According to r2SCAN+rVV10, an I atom (bonded to Si) of intact adsorbed SiI4 on bare NiSi(010), in the setting Pnma, whose b is the shortest axis (coverage 0.89 per nm²) (remark: the thin slab distorts; the surface is metastable, as it has a lower form; partly dissociated, with a bond stretched by over 18%; at best metastable, as a reacted form is lower) has a d(I–Si) of 2.48 angstrom and a height along the surface normal, measured from the adsorbate-free slab's topmost heavy atom of 4.4 angstrom.